interstitial Mo in amorphous La2O3, mean over the most stable site of each cell
functional: r²SCAN+rVV10 on r²SCAN geometries
remark: not checked against measurements; a learned potential made the glass
transition level above valence band (+6/+5): 1.50 eV
transition level above valence band (+5/+4): 1.93 eV
transition level above valence band (+4/+3): 2.24 eV

Rh3V in Pm-3m, after r2SCAN structural relaxation
functional: PBEsol
ballistic conductance per area (across the (001) plane): 0.852 ×10¹⁵ S/m²
ballistic conductance per area (across the (110) plane): 0.798 ×10¹⁵ S/m²
ballistic conductance per area (across the (111) plane): 0.815 ×10¹⁵ S/m²

a-HfO2 (6.7 OH/nm²), C atom (in C5H9O2; bonded to 2 O and C) of reacted tBuCOOH (split into C5H9O2 (on Hf) and H (on O)), at a coverage of 0.84/nm²
functional: HSE06 ΔSCF on r²SCAN+rVV10 geometries
remark: not checked against measurements; one small patch, and a learned potential made the glass; other products may be lower; less sure, as electrons probably drifted into a level that the hole pulls down
core-level C 1s binding-energy shift (relative to C bonded to 2 O and C in gaseous tBuCOOH): -1.73 eV

gas-phase reaction Al(C2H5)2(MeCp) → Al(C2H5)2 + MeCp
functional: a collision-limit estimate on r²SCAN-D4//PBE0-D3(BJ) with Lindemann falloff
remark: not checked against measurements
log10 of an upper bound on the rate constant in s⁻¹ (300 °C, in 100 Pa of N2): -7.7